First-principles data

A neutral Ge vacancy (site 3 of 7) in SnGe13 (space group Imm2) (28-atom cell) was studied in r2SCAN meta-GGA (remark: doubtful: a label or description may not fit the structure that was computed), where its density of states N(E) averaged over approximately E_F ± 0.4 eV equals 0.206 states/eV per atom.
Within GGA-PBEsol, a La_W center in Al5W (space group P6_322, #182) (site fraction 1/8) is found to have a density of states N(E) averaged over approximately E_F ± 0.4 eV of 0.310 states/eV per atom.
the Al2Ga2YLa (11-20) surface (space group P-3m1, #164) (4.3 Å thick film) was studied in GGA-PBEsol, where its surface energy per unit area equals 1.25 J/m².
Within r2SCAN meta-GGA, the (11-20) surface of Li3AcBi2 (space group P-3m1) (9.5 Å film) is found to have a surface energy per unit area of 0.65 J/m².
Within HSE06 hybrid DFT, Cr substituting for Ni in Ni3Si (space group Pm-3m) (1 in 24) (remark: doubtful: it includes the strain energy of another functional's geometry) is found to have a ΔE_sub of -0.34 eV.
Within r2SCAN meta-GGA, a Mo_Mn center in Ga2Mn (space group P4/mmm, #123) (dopant: Mo, 12.5%) is found to have a cell parameter a of 4.351 Å, a length of lattice vector c of 2.651 Å, an average bond length at the dopant site (10 nearest neighbors) of 2.612 Å and a lattice volume change on a per-atom basis of 2.637 %.
Within HISS, the (100) surface of Ti3Au4Al (space group I4/mmm) (4.4 Å film) is found to have a calculated E_g of 0.00 eV.
A neutral O interstitial in TaNb3C2N2 (space group P-6m2) (32-atom cell) was studied in GGA-PBEsol, where its density of states N(E) averaged over approximately E_F ± 0.4 eV equals 0.347 states/eV per atom.